DFT results

Calculations on Ca₃Cd₂Cu₂As₄ (space group P3̄m1) with DFT-r2SCAN (remark: without LO-TO splitting) yield a top zone-centre optical mode of 241 cm^-1.

Calculations on Sr₂SBr₂ (space group R3̄m) with HSE06+D3 (remark: without LO-TO splitting) yield a top zone-centre optical mode of 232 cm^-1.